## intermetallic Zr4CoCu in P4/mcc
DFT (r2SCAN) results
volume per atom: 18.7 Å3/atom

## Ra2Cu2VF12 (radium copper vanadium fluoride) in P-1
r2SCAN+U results
volume per atom: 14.1 Å3/atom

## La2InAlO6 (lanthanum indium aluminum oxide) in P21/c
DFT (r2SCAN) results
volume per atom: 12.5 Å3/atom

## Na4TlCe3S8 (sodium thallium cerium sulfide) in R-3m
DFT (r2SCAN) results
volume per atom: 24.3 Å3/atom

## intermetallic Sc4FePt in C2/c
DFT (r2SCAN) results
volume per atom: 20.3 Å3/atom

## MgMnZrS4 (magnesium manganese zirconium sulfide) in Imma
DFT (r2SCAN) results
volume per atom: 21.6 Å3/atom

## CuNiRhO4 (copper nickel rhodium oxide) in Imma
r2SCAN+U results
volume per atom: 10.5 Å3/atom

## intermetallic Mg2AgIn in Pmm2
DFT (r2SCAN) results
volume per atom: 20.2 Å3/atom

## SrTe3S6 in Cmc21
r2SCAN+rVV10 results
volume per atom: 26.1 Å3/atom

## intermetallic CaLaMg6 in Amm2
DFT (r2SCAN) results
volume per atom: 27.4 Å3/atom

## intermetallic MgTiPt4Zn2 in P4/mmm
DFT (r2SCAN) results
volume per atom: 14.8 Å3/atom

## Rb2Mg3NpF12 in R-3m
DFT (r2SCAN) results
volume per atom: 14.4 Å3/atom

## YAg3Ga3 in P21/m
DFT (r2SCAN) results
volume per atom: 18.5 Å3/atom

## LiBBr4 in P-42c
r2SCAN+rVV10 results
volume per atom: 27.2 Å3/atom

## ZnNi2IrO6 (zinc nickel iridium oxide) in R3
r2SCAN+U results
volume per atom: 10.2 Å3/atom

## Na2SnGeCl6 in R3
r2SCAN+rVV10 results
volume per atom: 28.3 Å3/atom